Simulation summary

When the etch step (*O)SiF3 + HCl(g) → *OH + SiClF3(g) (HCl breaking the last Si-O back bond; once the site has reacted with 1 HF) on α-quartz SiO$_2$(0001) with a surface F density of 9.7 nm⁻² (1.44 nm² supercell) is calculated with r²SCAN+rVV10, the interatomic distance between the newly bonded O and H atoms in the product is 0.97 Å.
When CHNC(CH$_3$)NC adsorbed on the Ir(111) surface is calculated with RPBE//rev-vdW-DF2 (remark: the same calculation in rev-vdW-DF2 missed its lab check), the E$_{form}$ (ref. CH$_4$(g), NH$_3$(g), H$_2$(g)) is 6.19 eV.
When a free-standing (111) film of 5 cation layers cut from polar orthorhombic (Pca21) HfO2 (polar axis c, with 1 HCl taken up on each face per 45 Å² cell) is calculated with one-shot HSE06 on r²SCAN+rVV10 orbitals and geometries (remark: not checked against measurements; includes the effect of the field from its faces' net charge), the surface excess energy per unit area relative to the parent crystal and gaseous HCl at 0 K, averaged over both sides is 0.738 J m-2, the excess energy over the bulk monoclinic (P21/c) polymorph and free HCl molecules at 0 K is 278.9 meV per cation and the reaction energy per HCl taken up by the bare film (negative if exothermic) is -1.733 eV.
When a surface Rh atom (bonded to H and 9 Rh, and to C and Co of the adsorbate; 0.1 Å above the adsorbate-free surface's top heavy atom) beside reacted dicobalt hexacarbonyl tert-butylacetylene (split into C10H10Co2O4 (on Rh) and 2 × CO (on Rh)) on bare Rh(111) (coverage 1.01 per nm²) is calculated with r²SCAN+rVV10 (remark: other products may be lower), the Rh-H bond distance is 1.81 Å, the smallest bond length d(Rh–Rh) is 2.63 Å, the length of the longest rhodium–rhodium bond is 2.78 Å, the surface–adsorbate Rh–C bond length is 2.22 Å and the surface–adsorbate Rh–Co bond length is 2.56 Å.
When YAu$_2$Si$_2$ (#139) is calculated with TASK (remark: not checked against measurements), the ballistic conductance per unit area across the (001) plane is 0.413 ×10¹⁵ S/m², the ballistic conductance per unit area across the (100) plane is 0.408 ×10¹⁵ S/m², the ballistic conductance per unit area across the (110) plane is 0.397 ×10¹⁵ S/m², the ballistic conductance per unit area across the (101) plane is 0.418 ×10¹⁵ S/m², the ballistic conductance per unit area across the (111) plane is 0.405 ×10¹⁵ S/m² and the direction-averaged specific Sharvin conductance is 0.419 ×10¹⁵ S/m².
When gaseous PhCHO (name: benzaldehyde) is calculated with binary-encounter-Bethe (BEB) theory on Hartree-Fock orbitals with an ωB97M-V threshold, the maximum total ionisation cross section by electron impact is 14.9 Å².
We ran B2GP-PLYP-D3(BJ)//ωB97X-D3(BJ) on gaseous Si(tBu)F3 (name: (tert-butyl)trifluorosilane) (remark: the ion is at best metastable; a dipole-bound anion wouldn't show in this basis) and found that its electron affinity (adiabatic) is -0.93 eV.
We ran ωB97M-V//ωB97X-D3(BJ) on gaseous GaCl(AsH3) (name: (arsine)chlorogallium) and found that its weight of Ga-centered 4s orbitals in the vertical-ionization hole orbital is 39 %, its weight of Cl-centered 3p orbitals in the vertical-ionization hole orbital is 26 %, its weight of As-centered 4p orbitals in the vertical-ionization hole orbital is 14 %, its weight of Ga-centered 4p orbitals in the vertical-ionization hole orbital is 10 %, its weight of As-centered 4s orbitals in the vertical-ionization hole orbital is 4 % and its weight of H-centered 1s orbitals in the vertical-ionization hole orbital is 4 %.